Computed values

amorphous Si₃N₄ with surface densities of 4.3 NH₂ and 4.3 NH per nm², MoO2Cl2 adsorbed on a full inhibitor layer of butanoic acid (bound by nPrCOOH + NH2* → C4H7O2* + NH3; 4.3 per nm²), less one molecule per cell,, 1.16 nm² cell, gas at 10 Pa | transition-state theory on r²SCAN+rVV10 (remark: not checked against measurements; one patch of a glass that a learned potential made; the slab has a lower form; with estimated vibrations) | base-10 logarithm of the equilibrium fractional coverage of the intact adsorbate at 400 °C, without reactions: -7.2
the gas-phase dissociative electron attachment e⁻ + Zn(OtBu) → Zn + OtBu⁻ | r²SCAN-D4//ωB97X-D3(BJ) (remark: not checked against measurements) | thermochemical threshold Eth(0 K): -0.33 eV
rhombohedral YOF in R-3m, S on F's site | r²SCAN with HSE06 band edges (remark: a further charge may be stable; this method missed its lab check) | highest stable defect charge state: 5 e | lowest charge state that is stable: -1 e
gaseous RhH(SiH3)Cl3 | ωB97M-V//ωB97X-D3(BJ) (remark: a ground state's spin is unsure; a species has a lower, rearranged form) | multiplicity of the electronic ground state: 1
a shorted capacitor of polar (Pca21) ZrO2 (111) between Si-ended NiSi2(111) electrodes, 6 cation planes thick, fluorite-type NiSi2 strained to fit the film, abrupt single-domain model, polarization counted from cubic fluorite | RPBE on r²SCAN+rVV10 geometries (remark: not checked against measurements; the electrode is strained by up to 5.6%) | internal electric field along the film normal (positive along the polarization): 2.5 MV/cm
SiC in P63mc, cleavage on the (01-12) plane, 4H polytype, a cut that shares one atomic plane's atoms between the two sides, with C outermost on both sides | r2SCAN meta-GGA (remark: this cut was chosen for its relaxed work, and a flat one may break fewer bonds) | cleavage stress σ at an opening of 1.05 Å (unrelaxed): 52.1 GPa | cleavage stress σ at an opening of 1.4 Å (unrelaxed): 32.5 GPa | cleavage stress σ at an opening of 1.9 Å (unrelaxed): 10.6 GPa | cleavage stress σ at an opening of 2.6 Å (unrelaxed): 2.58 GPa | cleavage stress σ at an opening of 3.6 Å (unrelaxed): 0.47 GPa
(1̄11)-oriented monoclinic HfO₂ with a bare surface, band of the antisymmetric Hf-O stretch of O bonded to three Hf (mixed with the skeletal bend at Hf bonded to seven O; one mode per cell) at the reacting site after the step HfCl4 → HfCl3* + Cl*, 1.3 nm² cell | DFT (PBEsol) (remark: the product may have lower forms) | mean length of the bonds involved in the stretch: 1.954 Å
cyclo[CH₂CHCHCHCHCH](ad) → C₆H₆(ad) + H(ad) on copper (111) | RPBE//rev-vdW-DF2 (remark: not checked against measurements) | ΔrE for separately adsorbed species: -0.89 eV
aqueous cleavage of the Si-O bond of Si(OSi(OH)3)(OH)2-OSi(OH)3 (a cluster model of SiO2) by H3PO4, 3 further explicit waters, etchant at 1 mol/L, an alternative to the lowest path found, associative path | ωB97M-V/SMD//B3LYP-D4 (remark: this method missed its lab check) | ΔG‡ at 25 °C (maximum rise in G from the reactants or any prior minimum): 63.4 kJ/mol
interstitial N in a heterostructure of monoclinic HfO₂(001) between TaN(001) electrodes, 2.2 Å from the electrode's outer plane at interface 1, 7.5×10¹³ per cm² | r2SCAN meta-GGA (remark: one site in one model; includes another atom's leaving its site) | electrons donated by the defect to the electrode (Bader): -0.16 | distance from the N atom to its nearest bonded neighbour, Hf: 2.01 Å | qB(N), the net Bader charge: -1.68 e
Ru(0001)-(2×2) with 0.25 ML of O in hcp sites, O atom (bonded to C, and to Ru of the surface) of intact adsorbed EtCOOH, coverage 0.99 per nm² | RPBE ΔSCF on r²SCAN+rVV10 geometries (remark: not checked against measurements) | core-level O 1s binding-energy shift (relative to O bonded to C in gaseous EtCOOH, after adding the adsorbate-free surface's work function): -0.90 eV
perovskite cell of 4 SrTiO₃ units with 1 of its titanium atoms replaced by hafnium, (001) film at +1% biaxial strain, space group P1, pseudocubic axes a ≤ b, single domain at 0 K and fixed strain | DFT (PBEsol) (remark: the same calculation in r2SCAN+rVV10 missed its lab check; for one orientation of the dopants; seems to include a switch that may be irreversible; the cell is polar, so this may be a frozen ferroelectric's response; omits the quantum motion that keeps real SrTiO3 non-polar) | out-of-plane dielectric constant between fields of ±1 MV/cm: 180 | through-thickness polarization induced by a 1 MV/cm field (polarity with the weaker response): 4.16 μC/cm² | out-of-plane energy storage density at 1 MV/cm (stiffer polarity): 2.01 J/cm³
gas-phase dissociative electron attachment e⁻ + HfCl2(NEtMe) → HfCl2⁻ + NEtMe | B2GP-PLYP-D3(BJ)//ωB97X-D3(BJ) (remark: not checked against measurements) | thermochemical threshold Eth(0 K): 2.84 eV
the gas-phase reaction La(triaz)3 → La(triaz)2 + triaz, triaz: 1,3-diisopropyltriazenido | a collision-limit estimate on ωB97M-V//PBE0-D3(BJ) (remark: not checked against measurements; the functionals disagree widely) | log10(k∞,max/s⁻¹) at 200 °C: -29.8 | log10(k∞,max/s⁻¹) at 300 °C: -20.8 | log10(k∞,max/s⁻¹) at 400 °C: -14.4
third intermediate in the aqueous cleavage of the Si-O bond of Si(OSiH3)(OH)2-OSiH3 (a cluster model of SiO2) by water (helped by HF), 3 further explicit waters, etchant at 1 mol/L, associative path; at this point: adduct | ωB97M-V/SMD//B3LYP-D4 | Si-O WBO (bond to leaving group): 0.36 | intrinsic atomic orbital (IAO) charge on the Si center: 1.88 e | IAO charge on the leaving O: -0.84 e
InGaZnO₄ (amorphous), O atom (bonded to 1 In, 1 Ga and 1 Zn; 2.57 Å from the defect) at an O vacancy holding two H (charge +2; as one H on metal and a hydroxyl; the missing O was bonded to 2 Ga and 1 Zn; nearest metals Ga at 1.8 Å, Ga at 1.9 Å, Zn at 2.5 Å, Zn at 3.9 Å and Ga at 3.9 Å) | r2SCAN meta-GGA (remark: not checked against measurements; a learned potential made the glass; without the cell's charged background, about 0.2 eV higher per unit of positive charge; with the core hole its sign may differ) | O 1s BE shift (initial state only) vs. mean O BE of the defect-free film: 0.12 eV | O 1s binding energy shift without final-state effects, relative to the same atom in the absence of the defect: 0.30 eV
on Rh(111), the step Rh(cyclo-CCHCHCHCH)(a) → Rh(a) + cyclo-CCHCHCHCH(a) | optB88-vdW//rev-vdW-DF2 (remark: the same calculation in rev-vdW-DF2 missed its lab check) | barrier height from the adsorbed reactant to the transition state: 0.87 eV
amorphous oxide of Ga and Zn in the atomic ratio 1:5, Zn atom (neighbours O at 1.90, 1.98, 1.99 and 2.09 Å; nearest metal Zn at 2.66 Å; 2.4 Å from the defect) at interstitial H (charge 0; as H on metal; nearest metals Zn at 1.7 Å, Zn at 1.8 Å, Zn at 2.4 Å, Zn at 2.7 Å and Zn at 3.4 Å) | r2SCAN meta-GGA (remark: a learned potential made the glass; the structure isn't a minimum in HSE06; this form is never the stable one in HSE06) | site-projected s spin magnetisation (PAW sphere): -0.003 electrons | atomic p spin population (PAW sphere): -0.004 electrons | d spin density integrated over the atom's PAW sphere: 0.000 electrons
Zr₃Al in Pm3̄m, V_Zr–V_Al complex | DFT (PBEsol) (remark: not checked against measurements) | E_bind (Al vacancy and Zr vacancy, isolated defects minus complex): 0.16 eV
subsurface H interstitial in Pd(100), 1.6 H atoms/nm², most stable site up to 2.15 Å deep | BEEF-vdW on rescaled rev-vdW-DF2 geometries (remark: the same calculation in rev-vdW-DF2 missed its lab check on pure metals) | hydrogen absorption energy E_abs referenced to gas-phase 1/2 H₂ (negative values are exothermic): 0.03 eV | energy with respect to surface-adsorbed H: 0.26 eV
cyclopentadiene adsorbed on Mo(110) | detailed balance with unit sticking on r²SCAN+rVV10//rev-vdW-DF2 (remark: the same calculation in rev-vdW-DF2 missed its lab check on binding energies) | log10 of the desorption rate constant in s⁻¹ at 200 °C: -12.0 | log10 of the desorption rate constant in s⁻¹ at 300 °C: -6.7 | log10 of the desorption rate constant in s⁻¹ at 400 °C: -3.1
amorphous 2:2:1 indium-gallium-zinc oxide, O atom (bonded to 2 In and 1 Ga; 1.80 Å from the defect) at interstitial H (charge +1; as a hydroxyl; nearest metals Zn at 2.5 Å, Zn at 2.6 Å, Ga at 2.7 Å, In at 2.7 Å and In at 2.9 Å) | r2SCAN meta-GGA (remark: not checked against measurements; a learned potential made the glass; without the cell's charged background, about 0.2 eV higher per unit of positive charge; with the core hole its sign may differ) | O 1s BE shift (initial state only) vs. mean O BE of the defect-free film: 0.07 eV | O 1s binding energy shift without final-state effects, relative to the same atom in the absence of the defect: 0.36 eV
3-atom Sn cluster on hydroxylated α-Al₂O₃(0001), with 15.3 bridging OH per nm², lowest flat-lying form | r²SCAN+rVV10 (remark: may include a change of the surface itself; the flat form isn't level) | minimum Sn-Sn interatomic distance in the cluster: 2.86 Å | d_min to surface O: 2.36 Å | net atomic charge summed over the cluster, Bader method: 0.08 e | Σm_Hirshfeld over the cluster atoms (spin only): 1.7 Bohr magnetons | binding energy of the cluster to the surface, relative to the free cluster in the same frozen geometry (positive if bound): 1.19 eV
single Ni atom on suspended single-layer GaS with one V_S in the top face, where it lands from above | r²SCAN+rVV10 (remark: this method missed its lab check) | signed height from the midplane of the layer, positive above: 2.49 Å